Computed values

Within PW91, ferroelectric orthorhombic HfO2 (remark: doubtful: it includes the strain energy of another functional's geometry) is found to have an energy relative to the fluorite structure of -54.62 meV/atom.
ZrO2 (P42/nmc) was studied in DFT-r2SCAN (remark: doubtful: it includes the strain energy of another functional's geometry), where its energy relative to the fluorite structure equals -26.95 meV/atom.